| Formula | Symmetry | System | Method | Remark | Result |
|---|---|---|---|---|---|
| amorphous Ga-Zn mixed oxide with a molar Ga-to-Zn ratio of 1:1 | - | O atom (neighbours Ga at 1.88 Å (which has 5 O), Zn at 1.96 Å (5 O), Zn at 2.00 Å (4 O), Zn at 2.13 Å (5 O)), defect-free, quenched sample 3, 1 eV broadening, energy scale calibrated to ZnO's measured peak | r2SCAN with half a core hole | not checked against measurements; a learned potential made the glass | σ_peak (O K-edge absorption, 1st of 2 peaks) 1.16 Mb; oxygen K-edge photoabsorption cross section at peak 2 of 2 1.03 Mb |
| wurtzite GaN | P63mc | F on N's site next to Mn on Ga's site, charge -1, spin 5/2, about C1 symmetry, nucleus: Mn with 3 N at 2.04 to 2.09 Å and 1 F at 2.09 Å, part of the defect and with the most spin | PBEsol on HSE06 geometries | - | local spin population from Voronoi analysis 4.327 electrons |
| low-density a-InGaZnO4 model with ρ = 5.53 g·cm⁻³ | - | O atom (neighbours Ga at 1.91 Å (which has 4 O), Zn at 1.92 Å (2 O), Zn at 2.12 Å (4 O), In at 2.27 Å (6 O); 3.37 Å from the defect) at an O vacancy holding one H (charge 0; as H on metal; the missing O was bonded to 1 In and 2 Zn; nearest metals Zn at 1.5 Å, Zn at 2.2 Å, In at 2.3 Å, Ga at 3.0 Å and Zn at 3.4 Å) | LAK on r2SCAN geometries | not checked against measurements; a learned potential made the glass; it may ionize in a larger cell; this form is never the stable one in HSE06 | one-third of the trace of the ¹⁷O hyperfine tensor -55.7 MHz; smallest-magnitude principal component of the oxygen-17 hyperfine interaction -48.9 MHz; ¹⁷O hyperfine principal value (intermediate in magnitude) -49.1 MHz; principal ¹⁷O HFCC (largest in magnitude) -69.1 MHz |
| amorphous In-Ga mixed oxide with a molar In-to-Ga ratio of 1:2 | - | O atom (bonded to 2 In and 1 Ga; 2.69 Å from the defect) at interstitial H (charge +1; as a hydroxyl; nearest metals Ga at 2.2 Å, Ga at 2.4 Å, Ga at 2.5 Å, In at 2.9 Å and Ga at 3.3 Å) | HSE06 on r2SCAN geometries | such values missed their lab check; a learned potential made the glass | C_Q(¹⁷O) 6.25 MHz |
| beta-gallium oxide | C2/m | Nb on the Ga site, octahedral Ga site, charge +1, 1 unpaired electron, no free-carrier scattering, 1e20 defects/cm³, axes b < c < a | PBEsol (partly with r2SCAN force constants) + T-matrix and Boltzmann transport | the same calculation in r2SCAN missed its lab check on dopants that give free carriers; the defect's scattering is probably a little low; leaves out scattering by the defect's spin or reorientation | a-axis phonon thermal conductivity at 300 K 11.8 W/(m·K); κph (∥ b, T = 300 K) 19.3 W/(m·K); lattice thermal conductivity perpendicular to the ab plane at 300 K 15.4 W/(m·K) |
| the reaction TiF4* → TiF3* + F* on Si-terminated C54-TiSi2(111) precovered with 10.3 Cl per nm² | - | 1.36 nm² cell | harmonic transition-state theory on optB88-vdW//rev-vdW-DF2 | the same calculation in rev-vdW-DF2 missed its lab check on clean surfaces' barriers; the surface itself rearranges; the layer rearranges into a lower form than its reference; counts from the reactant's rearranged layer; the top may be too high, as its layer is in a higher form than the reactant's; may include a further rebuilding of the surface; a lower path, on which other bonds change too, may exist; only an estimate, as no saddle converged; may be too fast, as any rise to the separated fragments isn't counted | log10 of the forward rate coefficient in s⁻¹ at 200 °C -16.1; log10 of the forward rate coefficient in s⁻¹ at 300 °C -11.4; log10 of the forward rate coefficient in s⁻¹ at 400 °C -8.0 |
| Zn-O bond-breaking reaction between HCl and Zn(OH)(H2O)2-OGa(OH)2(H2O) in water (model cluster for oxides of In, Ga, Zn or Sn, including IGZO and ITO) | - | 3 further explicit waters, etchant at 1 mol/L, its parts already together, a path on which the metal first binds the new group | ωB97M-V/C-PCM//B3LYP-D4 | this method missed its lab check; includes the metal's uptake of water; the metal may hold too few waters; forms with a further bridge, which can be much lower, were left out | relative Gibbs energy of the pre-reactive complex (25 °C, separated reactants as zero) -92.5 kJ/mol; relative Gibbs energy of TS1 (Zn-Cl formation, 25 °C, separated reactants taken as zero) -72.4 kJ/mol |
| solid Ti(C12H28N2Si2)2 (C12H28N2Si2 has SMILES C[Si](C)(C)[N-]C1CCCCC1[N-][Si](C)(C)C) | - | molecular crystal, space group P31, 3 formula units per primitive cell, hypothetical packing copied from the Zr analogue | rev-vdW-DF2 | this method missed its lab check on differences between like compounds; this functional's sublimation energies depend on the pseudopotentials | electronic energy change on sublimation (no vibrational terms) 144.4 kJ/mol; latent heat of sublimation at 298 K, estimated by subtracting 2RT from the static energy 139.4 kJ/mol; crystal dissociation energy into unrelaxed monomers 148.3 kJ/mol; ΔE_intra (crystal conformation → relaxed gas-phase conformation) -3.9 kJ/mol |
| a-SiO2 surface at a coverage of 4.1 F nm⁻² | - | etch step (*O)2SiF2 + CF3(g) → (*O)SiF2• + *OCF3 (CF3• breaking the Si-O back bond, from the O side), at a site with one Si that starts bonded to F at 1.56, F at 1.58, O at 1.60 and O at 1.61 Å, whose 1.61 Å bond breaks, 1.45 nm² cell | transition-state theory on HSE06-D3(BJ)//r2SCAN+rVV10 | this method missed its lab check on barriers; a lower path may exist; one patch of a glass that a learned potential made; one site of one small amorphous model; semilocal DFT tends to lower or remove radicals' barriers; the surface is metastable, as it has a lower form | base-10 logarithm of the reaction rate in s⁻¹ per unoccupied site, starting from the gaseous reactant at 1 Torr and 25 °C -38.5; base-10 logarithm of the reaction rate in s⁻¹ per unoccupied site, starting from the gaseous reactant at 1 Torr and 250 °C -21.2; base-10 logarithm of the reaction rate in s⁻¹ per unoccupied site, starting from the gaseous reactant at 1 Torr and 600 °C -11.8; base-10 logarithm of the first-order rate constant in s⁻¹ for reaction of the adsorbed reactant at 25 °C -30.9; base-10 logarithm of the first-order rate constant in s⁻¹ for reaction of the adsorbed reactant at 250 °C -12.5 |
| HZO | P-1 | Ar interstitial defect, an ordered alloy | r2SCAN meta-GGA | this charge state isn't settled | dNN(Ar–O) at q = -1 2.39 angstrom |
| Ge(110), with one H on each top Ge atom | - | etch step (*Ge)(*GeH)2Ge(OH) + H2O(g) → (*GeH)2Ge(OH)2 + *GeH (H2O breaking the Ge-Ge back bond), 1.36 nm² cell | r2SCAN+rVV10 | this method missed its lab check on barriers; a higher saddle may lie on the way; the saddle covers only part of the step | reaction barrier measured from the adsorbed initial state 1.44 eV; ETS (relative to separated reactants) 1.07 eV; reverse barrier height 0.77 eV |
| non-crystalline In–Ga–Zn oxide with [In]:[Ga]:[Zn] = 3:1:2 | - | Zn atom (bonded to 5 O; 3.49 Å from the defect) at an O vacancy (charge 0; the missing O was bonded to 3 In; nearest metals In at 1.9 Å, In at 1.9 Å, In at 2.3 Å, Zn at 3.5 Å and Zn at 3.5 Å) | r2SCAN meta-GGA | such values missed their lab check; a learned potential made the glass; the sign means little, as η is near 1 | ⁶⁷Zn quadrupolar coupling constant C_Q -6.7 MHz; ηQ 0.97 |